{"compound": "HfSSe monolayer on a GaSe monolayer in AbbA BcA stacking, with HfSSe ordered Se-Hf-S from the bottom", "system": "sites lettered from the bottom, anions in capitals, strained to a common lattice", "method": "HSE06 on r2SCAN+rVV10 geometries", "remark": "not checked against measurements", "VBM relative to the vacuum level above (at 0.17 of the way from Γ to K) [eV]": -6.193, "layer 1 character of the valence-band maximum (bottom layer = 1) [%]": 85, "layer 2 character of the valence-band maximum (bottom layer = 1) [%]": 15, "E_C(M) − E_vac,top [eV]": -4.765, "fraction of the CBM probability density in layer 1 from the bottom [%]": 0.00, "fraction of the CBM probability density in layer 2 from the bottom [%]": 100}
{"compound": "Al(111) (clean)", "system": "band of the skeletal bend at CH bonded to two C and Ru (mixed with the bend of CH bonded to two C and Ru; skeletal bend at Ru bonded to four Al and five C; the higher in wavenumber of 2 such; 2 modes per cell) at the reacting site after the step RuCp2 → Ru(C5H5)* + C5H5*, 1.1 nm² cell", "method": "rev-vdW-DF2", "remark": "not checked against measurements; the product may have lower forms", "out-of-plane IR intensity per cell [km/mol]": 0.0}
{"compound": "monoclinic ZrO2", "space_group": "P21/c", "system": "Ru on Zr's site, charge -1, spin 1/2, about C1 symmetry, nucleus: Zr with 7 O at 2.05 to 2.29 Å, 3.33 Å from the atom with the most spin", "method": "DD-PBE0 on HSE06 geometries", "remark": "not checked against measurements", "⁹¹Zr nuclear quadrupole coupling constant (NQCC) [MHz]": -26.4}
{"compound": "substitutional W on the Cu site at the coincidence-site-lattice interface between Al-terminated θ-CuAl2(001) and bilayer graphene", "system": "most stable site, one solute atom per 1.08 nm², matched at 3:20 surface cells, rotated by 15°, graphene strained by 3.5% and -0.4%", "method": "r2SCAN+rVV10", "remark": "an idealized interface, with no sites tried inside the graphene", "shortest W-Al distance from the solute [Å]": 2.54, "shortest W-Cu distance from the solute [Å]": 2.61, "QTAIM charge of the W solute [e]": -3.69, "W solute Voronoi volume [Å³]": 15.1}
{"compound": "amorphous Ga-Zn-O with Ga:Zn = 1:5", "system": "Zn atom (neighbours O at 1.94, 2.03, 2.05 and 2.18 Å; nearest metal Zn at 2.94 Å; 5.17 Å from the defect) at an O vacancy holding one H (charge 0; as H on metal; the missing O was bonded to 2 Ga and 1 Zn; nearest metals Ga at 1.8 Å, Ga at 1.8 Å, Zn at 1.9 Å, Zn at 3.3 Å and Zn at 3.4 Å)", "method": "LAK on r2SCAN geometries", "remark": "not checked against measurements; a learned potential made the glass; it may ionize in a larger cell; the isotropic part lacks core polarization; this form is never the stable one in HSE06", "isotropic value of the ⁶⁷Zn hyperfine A tensor [MHz]": 9.9, "⁶⁷Zn hyperfine principal value (smallest in magnitude) [MHz]": 9.2, "zinc-67 principal hyperfine parameter A of intermediate magnitude [MHz]": 9.4, "principal ⁶⁷Zn hyperfine coupling constant of largest magnitude [MHz]": 11.2}
{"compound": "NNb", "space_group": "P-6m2", "system": "migration of the silver interstitial", "method": "DFT-r2SCAN", "remark": "not checked against measurements; a lower, disordered structure isn't counted", "E_m in the (001) plane [eV]": 1.54, "barrier to long-range 3D migration [eV]": 2.28, "dissolution energy of Ag at the rate-limiting saddle point (reference: bulk silver) [eV]": 15.07}
{"compound": "quartz (O2Si)", "space_group": "P3221", "system": "defect pair of zirconium replacing silicon and zirconium replacing silicon (Zr_Si–Zr_Si), net spin 0 μB at charge 0 and 1 μB at charge -1, in a metastable form at charge -1", "method": "HISS", "remark": "the same atoms are lower as another defect; the pair isn't bound at some charges; such values missed their lab check", "ΔE_rel at q = 0, initial geometry q = -1 [eV]": 1.50, "ΔE_rel at q = -1, initial geometry q = 0 [eV]": 1.33}
{"compound": "H-covered GaN(000-1)", "system": "reaction Zn(C2H5)2(g) + H* → ZnC2H5* + C2H6(g) (exchange with a surface group; the molecule's C atom bonds to the surface group's H atom, and the rest of the molecule stays on the surface) at a surface N atom, H on three top atoms in four, 1.05 nm² cell", "method": "transition-state theory on ωB97M-V//r2SCAN+rVV10", "remark": "not checked against measurements", "log10 of the reaction rate per free site in s⁻¹ from the gas at 1 Torr and 700 °C": 0.4, "log10 of the reaction rate per free site in s⁻¹ from the gas at 1 Torr and 900 °C": 0.4, "log10 of the reaction rate per free site in s⁻¹ from the gas at 1 Torr and 1100 °C": 0.5, "base-10 logarithm of the rate constant (s⁻¹) at 700 °C, with the adsorbed state as the initial state": 6.1, "base-10 logarithm of the rate constant (s⁻¹) at 900 °C, with the adsorbed state as the initial state": 7.2, "base-10 logarithm of the rate constant (s⁻¹) at 1100 °C, with the adsorbed state as the initial state": 8.0}
{"compound": "wurtzite ZnO", "space_group": "P63mc", "system": "Cu on Zn's site next to Sn on Zn's site, charge +2, spin 1/2, about C1 symmetry, nucleus: Cu with 4 O at 1.89 to 2.30 Å, part of the defect and with the most spin", "method": "DFT-HSE06", "remark": "not checked against measurements", "e²Qq/h for ⁶³Cu [MHz]": 100, "quadrupolar asymmetry parameter η_Q": 0.23}
{"compound": "unmodified ruthenium (0001)", "system": "ordered monolayer of the carboxylic acid C19H38O2 (R-COOH → RCOO* + ½ H2, R = octadecyl), 5.29 molecules per nm², 1 per cell", "method": "rev-vdW-DF2", "number of gauche defects in the chains [per cell]": 0, "average number of bonds anchoring the adsorbate to the surface [per molecule]": 2, "mean bond length between adsorbate O and surface Ru [Å]": 2.10}
{"compound": "free-standing (110) slab of tetragonal (P42/nmc) HfO2 with 6 cation layers", "system": "indexed on a 3.6 × 3.6 × 5.2 Å cell, with 2 × (O replaced by NH) on each face per 26 Å² cell", "method": "r2SCAN+rVV10", "remark": "not checked against measurements; it may have no barrier to the lower form; only metastable", "relative energy (vs. this slab's lowest-energy structure found) [meV per cation]": 171}
{"compound": "H2* → 2 H* on aluminum-terminated Al3Ta(110) precovered with 2.9 iodine atoms per square nanometre", "system": "1.4 nm² cell", "method": "harmonic transition-state theory on RPBE//rev-vdW-DF2", "remark": "the saddle is mainly another motion than the bond's breaking", "log10(k_f/s⁻¹) at 200 °C": 1.9, "log10(k_f/s⁻¹) at 300 °C": 3.4, "log10(k_f/s⁻¹) at 400 °C": 4.5, "log10(k_rev/s⁻¹) at 300 °C, per site at unit coverages": 1.1, "log10 γ (reaction probability per gas-phase collision with the surface, no blocking by the layer, 300 °C)": -9.1}
{"compound": "β-Ga2O3", "space_group": "C2/m", "system": "Zr on Ga's site next to a vacancy of Ga, on the Ga site with 4 O neighbours at a mean 1.84 Å and the Ga site with 4 O neighbours at a mean 1.84 Å, net spin 1 μB at charge +1 and 2 μB at charge 0, in a metastable form at charge +1", "method": "HSE06 + one-dimensional multiphonon theory", "remark": "it has rearranged away from the named sites; one charge is never the lowest (negative U); may be a broken-symmetry spin state; the host also self-traps holes; its two charges lie on unlike sites; from an extrapolated curve; such values missed their lab check badly, and real capture can be far faster", "direct MPE hole capture cross section at 300 K (initial charge 0) [cm²]": 1.1e-16, "direct MPE hole capture cross section at 150 K (initial charge 0) [cm²]": 2.3e-17, "direct MPE hole capture cross section at 450 K (initial charge 0) [cm²]": 2.6e-16, "C_p (300 K, direct multiphonon capture, defect charge q = 0 before capture) [cm³/s]": 6.6e-10, "E_a of the hole-capture cross-section σ_p(T) around 300 K (initial charge state q = 0) [eV]": 0.06}
{"compound": "amorphous Ga-Zn-O with Ga:Zn = 2:1", "system": "Ga atom (bonded to 4 O; 3.18 Å from the defect) at interstitial H (charge -1; as H on metal; nearest metals Ga at 1.6 Å, Zn at 1.8 Å, Ga at 2.9 Å, Ga at 3.2 Å and Zn at 3.2 Å)", "method": "HSE06 on r2SCAN geometries", "remark": "such values missed their lab check; a learned potential made the glass; usually not the lowest form at this charge", "C_Q (e²qQ/h) of ⁷¹Ga [MHz]": 12.4}
{"compound": "aqueous Ge-O scission with OH⁻ as the etching species (Ge(OH)3-OGe(OH)3 cluster for GeO2)", "system": "6 further explicit waters, etchant at 1 mol/L, associative path", "method": "LC-ωPBE-D3(BJ)/SMD//B3LYP-D4", "remark": "this method missed its lab check; the change with temperature is unreliable", "common logarithm of the transition-state theory (TST) rate per bond per second in 1 molar etchant at 80 °C": 10.1}
{"compound": "cluster of 6 cobalt atoms on the otherwise adsorbate-free (110) face of rutile TiO2", "system": "lowest form found, unreacted with the surface", "method": "rev-vdW-DF2", "remark": "the same calculation in r2SCAN+rVV10 missed its lab check; includes a change of depth between the clusters; another search's cluster is lower in this method; depends on the slab's thickness", "splitting energy into 4-atom + 2-atom adsorbed clusters [eV]": 1.51, "splitting energy into 3-atom + 3-atom adsorbed clusters [eV]": 2.47}
{"compound": "diamond (C)", "system": "gallium on a lattice site (Ga_C), charge 0, spin 1/2, about C3v symmetry, nucleus: C with 4 C at 1.52 to 1.55 Å, 5.29 Å from the atom with the most spin, mean of 3 alike", "method": "DFT-HSE06", "¹³C Fermi contact term a [MHz]": 3.00, "dipolar part of the ¹³C hyperfine interaction, (A∥ − A_iso)/2 [MHz]": 1.23, "∫(ρ↑ − ρ↓) dV over the atom's Voronoi cell [electrons]": 0.008, "integrated s spin density inside the atomic PAW sphere [electrons]": 0.001, "atomic p spin population ρ_p (PAW sphere) [electrons]": 0.005}
{"compound": "oxygen interstitial in melt-quenched amorphous InGaZnO4 (270 K/ps)", "method": "DFT-HSE06", "remark": "a learned potential made the glass; not checked against measurements; it may sooner change its charge at some sites; a lower hop is often missed", "standard deviation over sites of the lowest single-hop barrier (charge -2, the spare oxide ion moves on) [eV]": 0.30}
{"compound": "amorphous indium gallium zinc oxide with an atomic ratio of In:Ga:Zn = 1:4:1", "system": "Ga atom (neighbours O at 1.81, 1.87, 1.93, 2.03 and 2.05 Å; nearest metal Ga at 2.88 Å; 2.51 Å from the defect) at interstitial H (charge +1; as a hydroxyl; nearest metals Ga at 2.5 Å, Ga at 2.5 Å, Ga at 2.8 Å, Ga at 2.8 Å and In at 3.0 Å)", "method": "LAK ΔSCF on r2SCAN geometries", "remark": "not checked against measurements; a learned potential made the glass; without the cell's charged background, about 0.2 eV higher per unit of positive charge", "ΔE_B(Ga 2p) with respect to the pristine-film Ga average [eV]": -0.19}
{"compound": "amorphous In-Ga-Zn oxide (In:Ga:Zn = 1:3:6)", "system": "Zn atom (bonded to 4 O; to 5 O without the defect; 3.38 Å from the defect) at interstitial H (charge -1; as H on metal; nearest metals Zn at 1.7 Å, Zn at 1.7 Å, Ga at 2.9 Å, Zn at 3.1 Å and Ga at 3.4 Å)", "method": "LAK on r2SCAN geometries", "remark": "such values missed their lab check; a learned potential made the glass; usually not the lowest form at this charge", "⁶⁷Zn NQCC (C_Q) [MHz]": -14.1}
{"compound": "3C-SiC", "space_group": "F-43m", "system": "Cr on C's site, charge +2, 2 unpaired electrons, Cr relaxed off the site, like an interstitial beside a vacancy, no free-carrier scattering, 1e20 defects/cm³, 300 K, relaxation-time approximation", "method": "r2SCAN + T-matrix and Boltzmann transport", "remark": "this method missed its lab check on dopants that give free carriers; the defect's scattering is probably a little low; leaves out scattering by the defect's spin or reorientation; may not be converged in the phonon mesh; rough, as a distortion around the defect is nearly unstable; the force constants are rough", "phonon frequency at 50% thermal conductivity accumulation [THz]": 1.7, "phonon mean-free-path threshold below which 50% of heat conduction occurs [nm]": 2700}
{"compound": "amorphous In-Zn oxide (In:Zn = 5:1)", "system": "O atom (bonded to 3 In and 1 Zn at 1.97 to 2.28 Å), defect-free, quenched sample 5", "method": "r2SCAN with semicore states", "remark": "such values missed their lab check; a learned potential made the glass", "¹⁷O C_Q [MHz]": 2.31}
{"compound": "otherwise bare (10-10) surface of β-Si3N4 with 13.6 H adatoms per nm²", "system": "1.32 nm² cell", "method": "r2SCAN+rVV10", "remark": "a rebuilt layer, which a real surface needn't reach", "surface-modification-induced change in vacuum level relative to the electrostatic potential at the slab center [eV]": -1.71}
{"compound": "subsurface F_i in TaSi2(10-12) (Si termination)", "system": "the most weakly bound atom of an adsorbed layer of 4.9 F atoms/nm² (5 per cell), with the others left on the surface, most stable site up to 2.15 Å deep", "method": "rev-vdW-DF2", "remark": "a host atom moved far off its site", "frequency ν of the softest of the three localized F modes with the host held fixed [cm^-1]": 243, "F vib. freq. (fixed host, 2nd highest of 3 modes) [cm^-1]": 271, "F vib. freq. (fixed host, max. of 3 modes) [cm^-1]": 367}
{"compound": "Nd-doped monoclinic ZrO2 (P21/c) with Nd on 6.25% of cation sites and charge-compensating vacancies on 1.56% of O sites", "system": "clamped to the polar phase's (001) plane at +2% biaxial strain, in its own lowest orientation, one quasi-random Zr30Nd2O63 cell", "method": "DFT-PBEsol", "remark": "not checked against measurements", "energy above the polar Pca2_1 film [meV per formula unit]": -58.3}
{"compound": "reaction AlH3(N(CH3)3)* → AlH2(N(CH3)3)* + H* on Al-terminated D023-ZrAl3(110)", "method": "harmonic transition-state theory on RPBE//rev-vdW-DF2", "remark": "only an estimate, as no saddle converged", "log10(k_f/s⁻¹) at 200 °C": 12.1, "log10(k_f/s⁻¹) at 300 °C": 12.2, "log10(k_f/s⁻¹) at 400 °C": 12.3, "log10(k_rev/s⁻¹) at 300 °C, per site at unit coverages": 10.9, "reactive sticking coefficient at 300 °C (log10)": 0.0}
{"compound": "Ge-terminated Si(001)-(2×1), clean apart from the reaction site, with Ge as the top atomic layer", "system": "reaction AsH2* → AsH* + H* (decomposition of an adsorbed fragment; the group's H moves to a surface Ge atom that is two bonds from its site, and its As atom bonds to a surface Ge atom that is two bonds from its site) at the two atoms of one dimer (Ge-AsH2 and Ge-H), 2.36 nm² cell", "method": "RPBE//r2SCAN+rVV10", "remark": "not checked against measurements; a bare dimer is flat rather than buckled in some state", "ΔE_rxn, product at the best site found [eV]": -0.18}
{"compound": "additional Cl atom in a-Ta75Si25", "system": "in one cell, at the highest saddle of the easiest endless path, with nearby atoms Si 2.34, Ta 2.37, Ta 2.38, Ta 2.40, Ta 2.80 Å away, without zero-point energy", "method": "PBEsol on rescaled r2SCAN geometries", "remark": "not checked against measurements; the glass itself settled at a site, which makes this unsure; a most stable site has a host atom moved to another place, and a lower one may have been missed; for H in metallic glasses such barriers are mostly above the measured ones; a learned potential made the glass", "activation energy for diffusion [eV]": 2.72}
{"compound": "amorphous In-Ga-O with In:Ga = 1:5", "system": "O atom (bonded to 1 In and 2 Ga; 2.83 Å from the defect) at an O vacancy with one H 3.2 Å away (charge -1; as H on metal; the missing O was bonded to 3 Ga; the metals nearest to the vacant site are Ga at 1.6 Å, In at 1.8 Å, Ga at 2.1 Å, Ga at 3.1 Å and Ga at 3.4 Å)", "method": "HSE06 on r2SCAN geometries", "remark": "such values missed their lab check; a learned potential made the glass; metals trap two of the electrons, and in HSE06 such forms are almost never as stable as charge +1", "¹⁷O C_Q [MHz]": -6.36}
{"compound": "amorphous In-Zn-O with In:Zn = 1:3", "system": "O atom (bonded to 4 Zn; 3.04 Å from the defect) at an O vacancy holding two H (charge 0; as two H on metals; the missing O was bonded to 1 In and 3 Zn; nearest metals In at 2.0 Å, Zn at 2.1 Å, Zn at 2.1 Å, Zn at 2.3 Å and In at 3.3 Å)", "method": "DFT-r2SCAN", "remark": "not checked against measurements; a learned potential made the glass; with the core hole its sign may differ", "O 1s binding energy shift in the initial-state approximation, relative to the O mean in the pristine film [eV]": 0.26, "initial-state O 1s core-level binding energy shift relative to the same atom in the defect-free structure [eV]": 0.27}
{"compound": "sinoite (N2OSi2)", "system": "defect pair of boron replacing silicon and aluminum replacing silicon (B_Si–Al_Si), in its lowest form at each charge", "method": "DFT-HSE06", "remark": "the supercell may bias an open shell's anisotropy; not checked against measurements", "hydrostatic strain-induced shift in formation energy for charge state q = +1 at ΔV/V = -1.5%, with E_F at the valence band maximum [meV]": -68, "hydrostatic strain-induced shift in formation energy for charge state q = +1 at ΔV/V = +1.5%, with E_F at the valence band maximum [meV]": 56, "E_form(ε_biax = -2%) − E_form(ε_biax = 0), (001) plane, q = +1, E_F = E_V [meV]": -288, "formation energy change ΔE_form at the VBM for defect charge +1 (uniaxial stress ∥ [100], -1% strain) [meV]": -54, "formation energy change ΔE_form at the VBM for defect charge +1 (uniaxial stress ∥ [100], +1% strain) [meV]": 40}
{"compound": "amorphous indium gallium zinc oxide with an atomic ratio of In:Ga:Zn = 2:3:1", "system": "Ga atom (bonded to 4 O; 2.50 Å from the defect) at interstitial H (charge -1; as a hydroxyl; nearest metals Ga at 2.5 Å, In at 2.7 Å, In at 2.8 Å, In at 3.0 Å and Ga at 3.0 Å)", "method": "DFT-r2SCAN", "remark": "not checked against measurements; a learned potential made the glass; it may ionize in a larger cell; metals trap two of the electrons, and in HSE06 such forms are almost never as stable as charge +1; without the cell's charged background, about 0.2 eV higher per unit of positive charge; with the core hole its sign may differ", "Ga 1s binding energy shift in the initial-state approximation, relative to the Ga mean in the pristine film [eV]": -0.34, "initial-state Ga 1s core-level binding energy shift relative to the same atom in the defect-free structure [eV]": 0.17}